Calculated properties

[PBE0-D3(BJ)/SMD//B3LYP-D4] aqueous-phase F⁻ attack that cleaves the Si–N bond of the SiN_x model cluster Si(NHSiH₃)₃-NH₂, 3 added explicit waters, c(etchant) = 1 mol/L, along the associative path (remark: this method missed its lab check): Gibbs energy of the reactant complex relative to the separated reactants (25 °C) = 24.7 kJ/mol, Gibbs energy of the first transition state relative to the separated reactants (Si-F forms, 25 °C) = 56.5 kJ/mol, Gibbs energy of the first intermediate relative to the separated reactants (adduct, 25 °C) = 46.7 kJ/mol, Gibbs energy of the second intermediate relative to the separated reactants (adduct, 25 °C) = 37.0 kJ/mol, Gibbs energy of the third transition state relative to the separated reactants (Si-N breaks, 25 °C) = 65.2 kJ/mol, Gibbs energy of the product complex relative to the separated reactants (25 °C) = -6.7 kJ/mol
[ωB97M-V/C-PCM//B3LYP-D4] aqueous cleavage of the Si-O bond of Si(OSi(OH)3)(OH)2-OSi(OH)3 (a cluster model of SiO2) by water, pure water, 3 explicit water molecules added, via the associative pathway (remark: this method missed its lab check): Gibbs energy of the reactant complex relative to the separated reactants (25 °C) = -4.6 kJ/mol, Gibbs energy of the first intermediate relative to the separated reactants (adduct, 25 °C) = 82.8 kJ/mol, Gibbs energy of the second intermediate relative to the separated reactants (adduct, 25 °C) = 68.1 kJ/mol, Gibbs energy of the product complex relative to the separated reactants (25 °C) = 16.9 kJ/mol
[PBE0-D3(BJ)/SMD//B3LYP-D4] aqueous cleavage of the Ge-S bond of Ge(OH)3-SGeH3 (a cluster model of sulfur-passivated germanium) by HF2⁻, 3 added explicit waters, c(etchant) = 1 mol/L, along the associative path (remark: this method missed its lab check): Gibbs energy of the reactant complex relative to the separated reactants (25 °C) = 4.1 kJ/mol, Gibbs energy of the first transition state relative to the separated reactants (Ge-F forms, 25 °C) = 41.3 kJ/mol, Gibbs energy of the intermediate relative to the separated reactants (adduct, 25 °C) = 25.5 kJ/mol, Gibbs energy of the second transition state relative to the separated reactants (Ge-S breaks, 25 °C) = 57.8 kJ/mol, Gibbs energy of the product complex relative to the separated reactants (25 °C) = 20.8 kJ/mol
[LC-ωPBE-D3(BJ)/SMD//B3LYP-D4] SiH₂(SiH₂)₃ + HF₂⁻ reaction in water (Si-Si cleavage at SiH₂-SiH₂, ring cluster model of a-Si), 3 added explicit waters, c(etchant) = 1 mol/L, along the associative path (remark: this method missed its lab check): Gibbs energy of the reactant complex relative to the separated reactants (25 °C) = 25.3 kJ/mol, Gibbs energy of the first transition state relative to the separated reactants (Si-F forms, 25 °C) = 62.3 kJ/mol, Gibbs energy of the first intermediate relative to the separated reactants (adduct, 25 °C) = 55.9 kJ/mol, Gibbs energy of the second transition state relative to the separated reactants (Si-Si breaks, 25 °C) = 71.8 kJ/mol, Gibbs energy of the second intermediate relative to the separated reactants (with the bond broken and a new group on the center, 25 °C) = 59.8 kJ/mol, Gibbs energy of the product complex relative to the separated reactants (25 °C) = -103.6 kJ/mol
[LC-ωPBE-D3(BJ)/SMD//B3LYP-D4] the aqueous oxidation of the Si-C bond of SiF3-CH3 (a cluster model of a low-k organosilicate) by H2SO5, 3 further explicit waters, etchant at 1 mol/L, its parts already together, multistep oxidation (remark: this method missed its lab check): Gibbs energy of the reactant complex relative to the separated reactants (25 °C) = 27.8 kJ/mol, Gibbs energy of the intermediate relative to the separated reactants (adduct, 25 °C) = 79.8 kJ/mol, Gibbs energy of the second transition state relative to the separated reactants (C-O forms, Si-C breaks, O-O breaks and H transfer, 25 °C) = 176.6 kJ/mol, Gibbs energy of the product complex relative to the separated reactants (25 °C) = -300.7 kJ/mol
[LC-ωPBE-D3(BJ)/SMD//B3LYP-D4] Si–O bond cleavage in Si(OSiH₃)₂(OH)-OSiH₃ (a cluster model of SiO₂) by H₂SO₄ in aqueous solution, associative mechanism, 3 additional explicit waters, preformed etchant complex at 1 mol/L (remark: this method missed its lab check): Gibbs energy of the reactant complex relative to the separated reactants (25 °C) = 26.3 kJ/mol, Gibbs energy of the first transition state relative to the separated reactants (Si-O forms and H transfer, 25 °C) = 66.7 kJ/mol, Gibbs energy of the intermediate relative to the separated reactants (adduct, 25 °C) = 67.7 kJ/mol, Gibbs energy of the product complex relative to the separated reactants (25 °C) = 43.2 kJ/mol
[r²SCAN-D4/SMD//B3LYP-D4] aqueous cleavage of the Si-O bond of Si(OH)-O at a corner of the prism Si6O9, on the edge between its two triangles, whose other corners bear H (a cluster model of SiO2) by HF2⁻, 3 added explicit waters, c(etchant) = 1 mol/L, along the associative path (remark: this method missed its lab check): Gibbs energy of the reactant complex relative to the separated reactants (25 °C) = 10.4 kJ/mol, Gibbs energy of the first transition state relative to the separated reactants (Si-F forms, 25 °C) = 36.3 kJ/mol, Gibbs energy of the first intermediate relative to the separated reactants (adduct, 25 °C) = 16.3 kJ/mol, Gibbs energy of the second transition state relative to the separated reactants (Si-F forms and H transfer, 25 °C) = 44.0 kJ/mol, Gibbs energy of the second intermediate relative to the separated reactants (adduct, 25 °C) = 36.5 kJ/mol, Gibbs energy of the product complex relative to the separated reactants (25 °C) = -2.4 kJ/mol
[ωB97M-V/SMD//B3LYP-D4] the aqueous cleavage of the Si-O bond of Si(CH2Cl)(OH)2-OSiH3 (a cluster model of a low-k film or a silane's monolayer) by H3PO4, 3 further explicit waters, etchant at 1 mol/L, associative path (remark: this method missed its lab check): Gibbs energy of the reactant complex relative to the separated reactants (25 °C) = 20.5 kJ/mol, Gibbs energy of the first transition state relative to the separated reactants (Si-O forms, 25 °C) = 56.9 kJ/mol, Gibbs energy of the intermediate relative to the separated reactants (adduct, 25 °C) = 53.0 kJ/mol, Gibbs energy of the second transition state relative to the separated reactants (Si-O breaks and H transfer, 25 °C) = 82.0 kJ/mol, Gibbs energy of the product complex relative to the separated reactants (25 °C) = 28.2 kJ/mol
[LC-ωPBE-D3(BJ)/SMD//B3LYP-D4] Si-O bond breaking by liquid water in a cluster model of HSQ (SiH(OH)₂-OSiH₃), pure water, 3 explicit water molecules added, via the associative pathway (remark: this method missed its lab check): Gibbs energy of the reactant complex relative to the separated reactants (25 °C) = 12.8 kJ/mol, Gibbs energy of the intermediate relative to the separated reactants (adduct, 25 °C) = 81.3 kJ/mol, Gibbs energy of the product complex relative to the separated reactants (25 °C) = 23.5 kJ/mol
[ωB97M-V/C-PCM//B3LYP-D4] aqueous cleavage of the Si-H bond of Si(SiH3)(PH2)(OH)-H (a cluster model of silicon with phosphorus) by HF2⁻, 3 added explicit waters, c(etchant) = 1 mol/L, along the associative path (remark: this method missed its lab check): Gibbs energy of the reactant complex relative to the separated reactants (25 °C) = 22.7 kJ/mol, Gibbs energy of the first transition state relative to the separated reactants (Si-F forms, 25 °C) = 52.4 kJ/mol, Gibbs energy of the intermediate relative to the separated reactants (adduct, 25 °C) = 29.9 kJ/mol, Gibbs energy of the second transition state relative to the separated reactants (Si-H breaks and H transfer, 25 °C) = 55.0 kJ/mol, Gibbs energy of the product complex relative to the separated reactants (25 °C) = -83.5 kJ/mol
[PBE0-D3(BJ)/SMD//B3LYP-D4] Al–N bond cleavage in Al(OH)₂(H₂O)-NHAl(OH)₂(H₂O) (a cluster model of AlN) by HF together with H₃O⁺ in aqueous solution, extra explicit H2O: 3, etchant: 1 mol/L, preassociated, pathway: metal binds incoming ligand first (remark: this method missed its lab check; includes the metal's uptake of water; the metal may hold too few waters; forms with a further bridge, which can be much lower, were left out): Gibbs energy of the reactant complex relative to the separated reactants (25 °C) = -65.5 kJ/mol, Gibbs energy of the first transition state relative to the separated reactants (Al-F forms and H transfer, 25 °C) = -18.8 kJ/mol, Gibbs energy of the intermediate relative to the separated reactants (with the bond whole and a new group other than water on the metal, 25 °C) = -93.7 kJ/mol, Gibbs energy of the second transition state relative to the separated reactants (Al-N breaks and H transfer, 25 °C) = -20.0 kJ/mol, Gibbs energy of the product complex relative to the separated reactants (25 °C) = -122.0 kJ/mol
[ωB97M-V/C-PCM//B3LYP-D4] aqueous Si-N acid hydrolysis of Si(NHSiH₃)₂(OH)-NHSiH₃ (SiN cluster model) with H₃O⁺, 3 added explicit waters, c(etchant) = 1 mol/L, along the associative path (remark: this method missed its lab check): Gibbs energy of the reactant complex relative to the separated reactants (25 °C) = 16.9 kJ/mol, Gibbs energy of the first transition state relative to the separated reactants (Si-O forms, 25 °C) = 42.9 kJ/mol, Gibbs energy of the intermediate relative to the separated reactants (adduct, 25 °C) = 34.9 kJ/mol, Gibbs energy of the second transition state relative to the separated reactants (Si-N breaks, 25 °C) = 37.2 kJ/mol, Gibbs energy of the product complex relative to the separated reactants (25 °C) = -37.5 kJ/mol
[ωB97M-V/SMD//B3LYP-D4] HF-promoted aqueous hydrolysis of SiH₃-F at the Si-F bond, 3 added explicit waters, c(etchant) = 1 mol/L, along the associative path (remark: this method missed its lab check): Gibbs energy of the reactant complex relative to the separated reactants (25 °C) = 25.8 kJ/mol, Gibbs energy of the intermediate relative to the separated reactants (adduct, 25 °C) = 22.6 kJ/mol, Gibbs energy of the second transition state relative to the separated reactants (Si-F breaks and 5 H transfers, 25 °C) = 63.6 kJ/mol, Gibbs energy of the product complex relative to the separated reactants (25 °C) = 48.6 kJ/mol
[PBE0-D3(BJ)/SMD//B3LYP-D4] aqueous cleavage of the Si-O bond of SiH-O at a corner of the cage Si4O6, whose other corners bear H (a cluster model of hydrogen silsesquioxane) by F⁻, 3 added explicit waters, c(etchant) = 1 mol/L, along the associative path (remark: this method missed its lab check): Gibbs energy of the reactant complex relative to the separated reactants (25 °C) = 40.6 kJ/mol, Gibbs energy of the intermediate relative to the separated reactants (adduct, 25 °C) = -0.3 kJ/mol, Gibbs energy of the second transition state relative to the separated reactants (Si-O breaks, 25 °C) = 4.6 kJ/mol, Gibbs energy of the product complex relative to the separated reactants (25 °C) = -56.6 kJ/mol
[ωB97M-V/C-PCM//B3LYP-D4] wet-etch reaction in which HF in water breaks the Si-Si bond of silicon modeled as a Si(OH)F₂-SiH₃ cluster, 3 added explicit waters, c(etchant) = 1 mol/L, along the associative path (remark: this method missed its lab check): Gibbs energy of the reactant complex relative to the separated reactants (25 °C) = 25.4 kJ/mol, Gibbs energy of the first transition state relative to the separated reactants (Si-F forms and 2 H transfers, 25 °C) = 39.7 kJ/mol, Gibbs energy of the first intermediate relative to the separated reactants (adduct, 25 °C) = 29.5 kJ/mol, Gibbs energy of the second transition state relative to the separated reactants (Si-Si breaks, 25 °C) = 111.0 kJ/mol, Gibbs energy of the second intermediate relative to the separated reactants (with the bond broken and a new group on the center, 25 °C) = 88.3 kJ/mol, Gibbs energy of the third transition state relative to the separated reactants (3 H transfers, 25 °C) = 88.7 kJ/mol
[ωB97M-V/SMD//B3LYP-D4] Si–Cl scission by aqueous OH⁻ in Si(OSiH₃)₃-Cl (cluster model for residual chlorine in SiO₂), extra explicit H2O: 3, etchant: 1 mol/L, pathway: direct, no adduct (remark: this method missed its lab check): Gibbs energy of the reactant complex relative to the separated reactants (25 °C) = 38.9 kJ/mol, Gibbs energy of the transition state relative to the separated reactants (Si-O forms and Si-Cl breaks, 25 °C) = 44.4 kJ/mol, Gibbs energy of the product complex relative to the separated reactants (25 °C) = -103.1 kJ/mol